First-principles data

With LDA, we obtain for magnesium aluminium oxide in Imma (remark: doubtful: it includes the strain energy of another functional's geometry) a formation energy of -3.29 eV per atom. Experimentally, MgAl2O4 (spinel, Fd-3m) has a formation enthalpy of -2300.3 kJ/mol (298 K, internally consistent dataset, optimised value).

Calculations on TaWAl$_{6}$ in C2/m with LDA (remark: doubtful: it includes the strain energy of another functional's geometry) yield a formation energy of -0.22 eV per atom.

With r2SCAN+D3(BJ), we obtain for ZrSnS4 in P-3m1 a formation energy of -1.22 eV per atom.

With PBE, we obtain for BaSrInTaO$_{6}$ in F-43m a formation energy of -2.66 eV per atom.

With AM05, we obtain for HfZrTi2N4 in C2/m (remark: doubtful: it includes the strain energy of another functional's geometry) a formation energy of -1.82 eV per atom.

Calculations on hexagonal YMn3Nb3Ge6 (yttrium manganese niobium germanide) in P6mm with optB86b-vdW (remark: doubtful: it includes the strain energy of another functional's geometry) yield a formation energy of -0.33 eV per atom.

With PBE, we obtain for ZrHf$_{2}$N$_{4}$ in R3m (remark: doubtful: it includes the strain energy of another functional's geometry) a formation energy of -1.62 eV per atom.

With MACE-MPA-0 (machine-learned potential), we obtain for Ag2PbGeO4 in Ama2 a formation energy of -1.05 eV per atom.

With SevenNet-l3i5 (machine-learned potential), we obtain for Mg4AlNbO8 in I-4 a formation energy of -2.65 eV per atom.

With SevenNet-l3i5 (machine-learned potential), we obtain for H2TaNbO6 in R-3 a formation energy of -1.91 eV per atom.

With MACE-MPA-0 (machine-learned potential), we obtain for MoSiC2 in P3m1 a formation energy of 0.11 eV per atom.

Calculations on Ag$_{4}$AsH in R-3m with PET-MAD-S 1.6 (machine-learned potential) yield a formation energy of 0.27 eV per atom.

Calculations on PbSnSe$_{3}$ in R3m with PET-MAD-S 1.6 (machine-learned potential) (remark: doubtful: it includes the strain energy of another functional's geometry) yield a formation energy of -0.42 eV per atom.

With PET-MAD-S 1.6+D3(BJ) (machine-learned potential), we obtain for Ga$_{5}$Al$_{2}$P$_{2}$As$_{5}$ in R3m a formation energy of -0.51 eV per atom.

Calculations on BaLa$_{2}$ZrO$_{6}$ in P2$_{1}$/c with SevenNet-0+D3(BJ) (machine-learned potential) yield a formation energy of -3.25 eV per atom.

With PBEsol, we obtain for Li$_{6}$In$_{5}$Al in P3m1 (remark: doubtful: it includes the strain energy of another functional's geometry) a formation energy of -0.28 eV per atom.